Simulation summary

DFT (r2SCAN) run on GeNb2O6 (Cc) finished: highest LO frequency of the IR-active modes = 925 1/cm
DFT (r2SCAN) run on Sr2ScSbO6 (P21/c) finished: highest LO frequency of the IR-active modes = 757 1/cm
r²SCAN+U and HSE06 run on Mg14ZnFeO16 (Pmmm) finished: highest LO frequency of the IR-active modes = 706 1/cm
r²SCAN+U and HSE06 run on CuMg2Co3O8 (R3m) finished: highest LO frequency of the IR-active modes = 743 1/cm